Calculated properties

When Zn6CuPd in C2/m is calculated with r2SCAN, the unscreened plasma frequency is 7.49 eV, the √⟨v_F²⟩ is 11.5 ×10⁵ m/s, the resistivity–mean free path product (ρλ) is 10.3 ×10⁻¹⁶ Ω m², the minimum plasma frequency is 6.66 eV, the largest principal plasma frequency is 8.32 eV and the ρλ product along the best axis is 8.75 ×10⁻¹⁶ Ω m².